Simulation summary

alpha-cristobalite SiO2 (101) surface, single silanol coverage 4.9 /nm², reaction O-H* + O-AlCl2* → (O)2AlCl* + HCl (later ligand exchange; following O-H* + AlCl3 → O-AlCl2* + HCl; the grafted Al is bonded to one O and one OH of the surface), 1.63 nm² slab cell by r2SCAN+rVV10 → H-Cl distance at the transition state (a bond that the reaction forms) 1.35 Å, O-H distance at the transition state (a bond that the reaction breaks) 1.71 Å, Al-Cl distance at the transition state (a bond that the reaction breaks) 2.54 Å, lower bound on the transition state's imaginary frequency 169 cm-1